DFT results

compound	space group	functional	bare conduction-electron plasma energy Ep [eV]	minimum unscreened plasma energy over polarizations [eV]	lowest plasmon frequency [eV]	plasmonic quality factor −ε1/ε2 at 633 nm	fraction of incident sunlight absorbed by an opaque specimen [%]	visible transmittance T_vis at a film thickness of 10 nm [%]
Be₃Ni₄Si	R3̄m	r2SCAN meta-GGA	5.96	5.55	21.77	0.47	33	38